Computed values

BaRh2Zn2 (I4/mmm, No. 139) was studied in r2SCAN+SOC, where its density of states within about 0.4 eV of the Fermi energy equals 0.466 states/eV per atom.

Within r2SCAN meta-GGA, Ta3Ni2 (I4/mmm, No. 139) is found to have a density of states within about 0.4 eV of the Fermi energy of 0.736 states/eV per atom.

Within DFT-LDA, Sc2Ti2N3 (P-1, No. 2) is found to have a density of states within about 0.4 eV of the Fermi energy of 0.415 states/eV per atom.

A lead-for-silver substitution (next to 5 Ag and 5 Sc) in Sc2AuAg3 (P4mm, No. 99) (1/12 substitution) was studied in HSE06 hybrid DFT, where its density of states within about 0.4 eV of the Fermi energy equals 0.205 states/eV per atom.

Within optPBE-vdW, a fluorine-for-oxygen substitution in Y4O (Pm-3m, No. 221) (1/8 substitution) is found to have a density of states within about 0.4 eV of the Fermi energy of 1.186 states/eV per atom.

Within DFT-LDA, a molybdenum-for-vanadium substitution in rutile VO2 (P42/mnm, No. 136) (1/8 substitution) is found to have a density of states within about 0.4 eV of the Fermi energy of 0.665 states/eV per atom, a spin polarization ratio near the Fermi energy of 35.59 %, a total magnetization of the cell of 7.679 μ_B and a largest on-site spin moment of 1.099 μ_B.

Within HSE06 hybrid DFT, a neutral vacant gold site in Nb7Au (P4/mmm, No. 123) (32-atom simulation cell) is found to have a density of states within about 0.4 eV of the Fermi energy of 0.772 states/eV per atom.

Within GGA-PBEsol, Li substituting for Ge in A15 Nb3Ge (Pm-3n) (1 in 8) is found to have a density of states within about 0.4 eV of the Fermi energy of 1.113 states/eV per atom.

Within r2SCAN meta-GGA, a neutral vacant cobalt site (site 1 of 2) in Hf4IrCo3 (R-3m, No. 166) (32-atom simulation cell) is found to have a density of states within about 0.4 eV of the Fermi energy of 0.447 states/eV per atom, a spin polarization ratio near the Fermi energy of 59.98 %, a total magnetization of the cell of 12.21 μ_B and a largest on-site spin moment of 1.581 μ_B.

Within HISS, a niobium-for-zirconium substitution (site 1 of 4) in Zr5Te6 (P-3m1, No. 164) (1/15 substitution) is found to have a density of states within about 0.4 eV of the Fermi energy of 0.411 states/eV per atom.

Within HSE12s, neutral platinum on the sulfur site (site 2 of 4) in NbSnPt2S8 (C2/m, No. 12) (24-atom simulation cell) (remark: doubtful: the average over energy may be far from the value at the Fermi level itself, and can even change the other way) is found to have a density of states within about 0.4 eV of the Fermi energy of 0.151 states/eV per atom.

Within WC, ordered In0.6Ga0.4Te (C2/m, No. 12) is found to have a density of states within about 0.4 eV of the Fermi energy of 0.425 states/eV per atom.

Pt5Ag3 (C2/m) was studied in GGA-PBEsol, where its density of states within about 0.4 eV of the Fermi energy equals 0.935 states/eV per atom.

Within r2SCAN meta-GGA, a neutral vacant zirconium site in Hf5ZrN6 (R32, No. 155) (48-atom simulation cell) is found to have a density of states within about 0.4 eV of the Fermi energy of 0.237 states/eV per atom.

Within GGA-PBEsol, Mg2YAg (Cmcm, No. 63) is found to have a density of states within about 0.4 eV of the Fermi energy of 0.636 states/eV per atom.

Ca5Ir3O12 (P-62m, No. 189) was studied in HSE06 hybrid DFT, where its density of states within about 0.4 eV of the Fermi energy equals 0.287 states/eV per atom.